1. NiSeS (P3m1, trigonal): r²SCAN+rVV10 imaginary part of the interband dielectric function at 3 eV 7.8, imaginary part of the interband dielectric function at 5 eV 5.6
2. Sr6RhPt (Amm2, orthorhombic): r²SCAN+rVV10 imaginary part of the interband dielectric function at 3 eV 5.5, imaginary part of the interband dielectric function at 5 eV 2.6